DFT results

At the r2SCAN meta-GGA level, a fluorine interstitial (F_i) in zirconium(IV) silicate [I41/amd, no. 141] (remark: this charge state isn't settled) shows a net atomic charge of F from Bader analysis, defect charge state +2 of -0.87 e.